Ga substituting for Zn in Zr5ZnSn3 in P63/mcm (1 in 4) was studied in PBEsol, where its substitution energy equals -0.84 eV.
A neutral Mg-site vacancy (VMg) (site 2 of 2) in YMg6Ca in P-6m2, #187 (48 atoms per supercell, pure elements as reference) was studied in r2SCAN-L (remark: doubtful: it includes the strain energy of another functional's geometry), where its defect formation energy equals 1.04 eV.
Within LDA, Cd substituting for Zn in ZnReF6 in R-3 (1 in 4) (remark: doubtful: it includes the strain energy of another functional's geometry) is found to have a substitution energy of 0.75 eV.
A neutral Cd-on-Zn antisite defect (CdZn) (site 3 of 5) in Zn5CdMg2O8 in P3m1, #156 (64 atoms per supercell, pure elements as reference) was studied in LDA (remark: doubtful: it includes the strain energy of another functional's geometry), where its defect formation energy equals 1.03 eV.
Within HSE06, P-site Se (SeP) (site 4 of 5) in Nb8AsP7 in Amm2, #38 (1-in-14 replacement) (remark: doubtful: it includes the strain energy of another functional's geometry) is found to have a substitution energy of 0.63 eV.
Within r2SCAN-L, Au4NpLaGe4 in Cmmm, #65 (remark: doubtful: it includes the strain energy of another functional's geometry) is found to have an energy of formation of -0.19 eV per atom.
Within PBEsol, a neutral Mg-on-Co antisite (site 2 of 3) in CaMg2Co9 in R-3m (36-atom cell) is found to have a mean outward shift of the defect site's first shell of neighbours of 0.078 Å and a largest shift of a host atom of 0.095 Å.
A (110)-oriented surface of Ni2PtCo2 in I4/mmm, #139 (3.6 Å thick film) was studied in HSE03 (remark: doubtful: the cells may be in different spin or electronic states, so their differences needn't come from the stated change), where its density of states within about 0.2 eV of the Fermi level equals 0.320 states/eV per atom, its spin polarisation near the Fermi level equals -16.17 % and its largest spin moment on one atom equals 2.211 μB.